Simulation summary

Compound, Symmetry, Case, Theory, Result, experiment
Ag1 Ni7, Fm3̄m, "neutral vacancy on the nickel sublattice (VNi) (next to 2 Ag and 10 Ni), 32-atom supercell, Ni-rich conditions", PBEsol, formation enthalpy 1.36 eV, -
Cu2 I1 N1, I4̄m2, "(100) face, 7.1 Å thick layer", PET-OMAD-S (machine-learned potential), surface energy 0.32 J/m², -
gallium trifluoride, R3̄c, "vanadium on the gallium site, 1 out of 8", PBE, substitution energy E_sub -0.93 eV, -
ordered Hf₀.₅Zr₀.₅SiO₄, I4̄m2, "boron on the silicon site (BSi) (site 2 of 2), 1 out of 8", HSE06@PBE, calculated width of the largest electronic gap close to E_F 5.502 eV; calculated E_gap (HOMO-LUMO) 0.957 eV; total spin magnetic moment of the cell 1 Bohr magnetons; maximum atom-resolved spin moment 0.128 Bohr magnetons, -
O4 Ta1 W1, Cmmm, "chlorine on the oxygen site (ClO) (next to 1 Ta and 2 W), doped with 25% chlorine", r²SCAN, density of electronic states g(E) within roughly 0.4 eV on either side of the Fermi level 0.364 states/eV per atom, -
dicopper oxide, Pn3̄m, "(111) face, 10.0 Å thick layer", PBE, mean NN distance 1.859 angstrom; z_max − z_min of the slab's atomic positions 8.791 angstrom; shortest interatomic contact 1.832 angstrom, -
Pd1 Se1 Te1, P3m1, -, PBEsol, density of electronic states g(E) within roughly 0.4 eV on either side of the Fermi level 0.424 states/eV per atom, -
periclase (magnesia), -, "(110) face, 6.0 Å thick layer", r²SCAN, VBM depth below vacuum 4.95 eV, MgO (Fm-3m): ionisation energy = 6.7 eV (MIES)
C2 Mo1 Si1, R3m, "(112̄0) face, 4.7 Å thick layer", PBE, density of electronic states g(E) within roughly 0.2 eV on either side of the Fermi level 0.416 states/eV per atom, -
rocksalt cesium iodide, -, "(001) face, 3.8 Å thick layer", r²SCAN, VBM depth below vacuum 5.58 eV, CsI (Pm-3m): ionisation energy = 6.45 eV (photoelectric threshold)
Cr1 N3 Ti2, Immm, "(001) face, 13.2 Å thick layer", PBEsol, surface energy 2.79 J/m², -
ordered Hg₀.₅Zn₀.₅Te, R3m, "(112̄0) face, 11.3 Å thick layer", HSE06, calculated E_g (direct) 1.478 eV, -